First-principles data

With rev-vdW-DF2, we obtain for a supported Ru_5 cluster on NH2- and NH-covered β-Si3N4(10-10) (4.5 and 4.5 per nm², respectively) (unreacted with the surface) (remark: the same calculation in r2SCAN+rVV10 missed its lab check; may include a change of the surface itself; an atom lies within the surface; a lower flat form between the capping groups may have been missed; rests on an intact structure that is metastable against reacting with the surface; the flat form isn't level) an energy of the heaped or upright form less the flat-lying form of -3.90 eV. Calculations on the reaction Si-CH3 + H2 → Si-H + CH4 of one molecule with one Si-CH3 bond in carbon-doped oxide (SiCOH) with two CH3 for every three Si (amorphous Si27C18O45H54 model) (at one 1.83 Å bond picked for a low transition state, with the attacked Si bonded to 3 O and 1 C, and the leaving C to 3 H and 1 Si at angles of 110°, 111° and 113° to the bond) with transition-state theory on r²SCAN+rVV10 (remark: not checked against measurements; the glass is a bond-switching model; other bonds change too; no tunnelling or back reaction) yield a base-10 logarithm of the ZPE-inclusive rate prefactor in s⁻¹ at 25 °C of 10.2, a log10(k/s⁻¹) at 400 °C, with the molecule already next to the bond of -11.0, a log10 of the reaction rate per bond in s⁻¹ at 400 °C, in equilibrium with the gas at 1 bar of -15.0, a base-10 logarithm of the ZPE-inclusive rate prefactor in s⁻¹ at 400 °C of 10.3, a log10(k/s⁻¹) at 900 °C, with the molecule already next to the bond of -2.1 and a log10 of the reaction rate per bond in s⁻¹ at 900 °C, in equilibrium with the gas at 1 bar of -5.8. With DFT-r2SCAN, we obtain for an O atom (bonded to 2 In, 1 Ga and 1 Zn; to 2 In and 1 Zn without the defect; 3.41 Å from the defect) at interstitial H (charge +1; as a hydroxyl; nearest metals Ga at 2.3 Å, Zn at 2.6 Å, In at 2.8 Å, In at 2.9 Å and In at 3.0 Å) in amorphous InGaZnO4 (remark: not checked against measurements; a learned potential made the glass; includes a lasting rearrangement of the glass; without the cell's charged background, about 0.2 eV higher per unit of positive charge; with the core hole its sign may differ) an O 1s binding energy shift in the initial-state approximation, relative to the O mean in the pristine film of -0.27 eV and an O 1s BE shift (initial state only, same atom, defective minus pristine) of 0.79 eV. Calculations on the aqueous equilibrium [Ge(OH)5]⁻ + C6H8O7 ⇌ [Ge(C6H5O7)(OH)2(H2O)]⁻ + 2 H2O (ligand, in any protonation state: citrate) with r²SCAN-D4/SMD//B3LYP-D4 with no outer waters (remark: not checked against measurements, and ωB97M-V/SMD's mean absolute error on binding constants is 8.1 log units) yield a decimal logarithm of the equilibrium constant K at 25 °C of 13.0. With scalar-relativistic r²SCAN, we obtain for a free pair of neutral calcium and palladium atoms (lowest electronic state found) an energy spacing of the two most stable electronic configurations identified at an interatomic distance of 0.35 Å of 0.25 eV, an energy spacing of the two most stable electronic configurations identified at an interatomic distance of 0.45 Å of 0.85 eV, an energy spacing of the two most stable electronic configurations identified at an interatomic distance of 0.5 Å of 0.04 eV and an energy spacing of the two most stable electronic configurations identified at an interatomic distance of 0.6 Å of 0.23 eV. With PBE0-D3(BJ)//ωB97X-D3(BJ), we obtain for gaseous ZnEt2(py) (name: diethyl(pyridine)zinc) (remark: not checked against measurements) an ionization energy without geometry relaxation of 7.50 eV, an adiabatic ionization potential of 6.69 eV, an EA_adiab of 0.51 eV and a negative-ion vertical detachment energy of 0.81 eV. Calculations on the gas-phase dissociation Et2S2 → CH3CH2SSCH2 + CH3 (parent molecule: diethyl disulfide) with CCSD(T)//ωB97X-D3(BJ) (remark: not checked against measurements) yield a bond dissociation energy (BDE) at 0 K of 3.57 eV. Calculations on the reaction MoF6 → MoF5* + F* on wurtzite CoO(0001) with 5.7 bridging OH per nm² (a model of cobalt's native oxide) (1.40 nm² cell) with rev-vdW-DF2//r²SCAN+rVV10 (remark: r2SCAN+rVV10 missed its lab check on barriers; a higher saddle may lie on the way; a lower path may exist; includes a rearrangement of the surface; other bonds change too; the saddle may be that of another motion; this method nearly closes the oxide's gap) yield an activation barrier from the adsorbed state of 0.26 eV. Calculations on the antipolar Pbca polymorph of ZrO2 co-substituted with lanthanum (6.25% of metal sites) and titanium (3.12% of metal sites) and compensated by oxygen vacancies (1.56% of oxygen sites) (stress-free, one quasi-random Zr29La2TiO63 cell) with r²SCAN+rVV10 (remark: not checked against measurements) yield a ΔE vs. Pca2_1 of -9.4 meV per formula unit. Calculations on the aqueous equilibrium [MoO3(OH)]⁻ + C2H5NO2 ⇌ [MoO3(C2H4NO2)(H2O)]⁻ (ligand, in any protonation state: glycinate) with DLPNO-CCSD(T)/CBS//B3LYP-D4 plus ωB97M-V/SMD solvation with no outer waters (remark: not checked against measurements, and ωB97M-V/SMD's mean absolute error on binding constants is 8.1 log units) yield a decimal logarithm of the equilibrium constant K at 25 °C of 0.0. Calculations on Ir3Sn7 (space group Im-3m) (r2SCAN structure) with r²SCAN with spin–orbit coupling + Boltzmann transport with a constant mean free path (remark: the same calculation in r2SCAN missed its lab check) yield a low-field Hall coefficient R_0 at T = 295 K of 85.4 ×10⁻¹⁰ m³/C. Calculations on the gas-phase reaction Ni(CH2CHCH2)Cp → Ni + cyclo[CH(CH2CHCH2)CHCHCHCH] with PBE0-D3(BJ) yield a magnitude of the imaginary frequency at the transition state of 415 1/cm, a shortest Ni-C distance in the transition state (breaking bond) of 2.081 Å, a longest Ni-C distance in the transition state (breaking bond) of 2.176 Å and a length of the forming C-C bond at the TS of 1.877 Å. With DFT-r2SCAN, we obtain for Mn at the Rh Σ3 (111)[1-10] symmetric tilt GB (fcc) (one solute atom per 0.75 nm²) (remark: only its sign was checked against measurements; the host has moments that may be an artifact) a ΔW_sep per solute atom (Rice-Wang), solute at the most stable site of either fracture surface, negative for embrittlement of -0.20 eV and a ΔW_sep per unit area with the solute on its preferred fracture surface, at the most stable site of -0.04 J/m^2. Calculations on gaseous AlBr3(SMe2) (name: tribromo(dimethyl sulfide)aluminium) with ωB97M-V//ωB97X-D3(BJ) yield a Br 4p character of the orbital vacated on vertical ionization of 100 % and an rms radius of the hole orbital for vertical ionization of 2.5 Å. With DFT-HSE06, we obtain for Co_i in baddeleyite-type hafnium oxide (charge +2, spin 1/2, about Ci symmetry, nucleus: Co with 4 O at 1.87 to 1.89 Å and 2 Hf at 2.53 Å, part of the defect and with the most spin) (remark: not checked against measurements) a quadrupolar coupling constant C_Q of ⁵⁹Co of 67.4 MHz and an EFG asymmetry parameter η of 0.26. With PBE0-D3(BJ), we obtain for gaseous BCl2(OH) a min. d(B-Cl) (central atom–ligand) of 1.745 Å, a longest B-Cl bond length, centre to ligand of 1.761 Å, a coordination bond length B-O, central atom to ligand of 1.341 Å, a partial charge on the central B from IAO population analysis of 0.37 e and a Q_Bader of the central B of 2.19 e.